DFT results

RPBE ΔSCF on r2SCAN+rVV10 geometries gives a surface Ir atom (bonded to H, O and 9 Ir, and to B of the adsorbate; 1.0 Å below the adsorbate-free surface's top heavy atom; one of 2 alike) beside intact adsorbed BH3 on 0.25 ML O(fcc)/Ir(111)-(2×2) (areal coverage of 0.98 per square nanometer) (remark: its lab check passed, but had no case like this; at best metastable, as a reacted form is lower) an Ir 4f7/2 binding energy (referenced to the Fermi level, calibrated to one measured line) of 61.15 eV and an Ir 4f7/2 BE shift from the substrate signal of 0.34 eV.